Calculated properties

amorphous SiO2 film surface with an areal OH density of 4.1/nm², tetrakis(dimethylamido)zirconium adsorbed on a full inhibitor layer of acetic acid (bound by AcOH + OH* → C2H3O2* + H2O; 3.4 per nm²), less one molecule per cell,, 1.45 nm² cell by r²SCAN+rVV10 (remark: one patch of a glass that a learned potential made; the slab has a lower form) -> shortest distance from the molecule's Zr to an inhibitor's O 2.38 angstrom, height of the precursor's Zr relative to the undisturbed layer's topmost non-H atom 0.3 angstrom, q_Bader of the adsorbed molecule 0.06 e